Simulation summary

We ran HSE06 on a C dangling bond (backed by three Si) with added SH near the interface of SiO2 on the polar faces of 4H-SiC (1.0 Å into the 4H-SiC from interface 2, the C face, (000-1), of 4H-SiC against SiO2) (remark: one site in one model; the site was built around H, so may be tight; a lower structure may be missing; its depth differs with its charge; not checked against measurements) and found that its passivation reaction energy (negative if exothermic) exchanging atoms with orthorhombic S8 and H2 molecules (Fermi level at mid-gap of 4H-SiC) is 0.39 eV and its defect passivation reaction energy from H2S evolving 1/2 H2, exothermic negative, E_F at midgap of 4H-SiC is 0.81 eV.